GLLB-SC gives CaSn2Te3 (Immm) a hole effective mass m_h* harmonically averaged over directions of 0.151 m0.
TASK gives IrSbP (P21/c) (+0.8% biaxial strain in the (001) plane) (remark: doubtful) a hole effective mass m_h* harmonically averaged over directions of 0.308 m0.
DFT-r2SCAN predicts that Hf2N2O (No. 12) ((001) biaxial strain, ε = +1%) has a hole effective mass m_h* harmonically averaged over directions of 0.917 m0, a strain energy E_s of 2.873 meV/atom and a ⟨σ_∥⟩ (tension positive) of 4.137 GPa.
SCAN+rVV10 gives C4H4Cl2HgN2O (No. 14) (under 6 GPa) a hole effective mass m_h* harmonically averaged over directions of 4.515 m0.
DFT-PBEsol predicts that Pb2ZnWO6 (Fm-3m) (on the lattice of Ba2ZnWO6) (remark: doubtful) has a hole effective mass m_h* harmonically averaged over directions of 1.736 m0.
DFT-PBEsol predicts that Zr2Hf2S7Se (Cm) (remark: doubtful: the gap is so narrow that the bands may be inverted) has a hole effective mass m_h* harmonically averaged over directions of 0.382 m0.
rev-vdW-DF2 gives SnH4 (I-43m) (remark: doubtful) a hole effective mass m_h* harmonically averaged over directions of 0.989 m0.
DFT-PBEsol predicts that ordered GeSe0.25Te0.75 (No. 6) (remark: doubtful: the gap is so narrow that the bands may be inverted) has a hole effective mass m_h* harmonically averaged over directions of 0.080 m0.
DFT-PBEsol gives ordered Cd0.8Zn0.2S (No. 160) ((0001) biaxial strain, ε = +2.4%) a hole effective mass m_h* harmonically averaged over directions of 0.383 m0, a strain energy E_s of 7.889 meV/atom and a ⟨σ_∥⟩ (tension positive) of 2.379 GPa.
DFT-r2SCAN gives Ba4BiI5 (No. 71) (remark: doubtful) a hole effective mass m_h* harmonically averaged over directions of 0.668 m0.
DFT-PBEsol gives Be3CdHg3S7 (No. 160) (under uniaxial strain of +0.5% in the [0001] direction) (remark: doubtful: the gap is so narrow that the bands may be inverted) a hole effective mass m_h* harmonically averaged over directions of 0.197 m0.
OFR2 gives Li5PTe (No. 123) (in the Li5PSe lattice) a hole effective mass m_h* harmonically averaged over directions of 0.466 m0.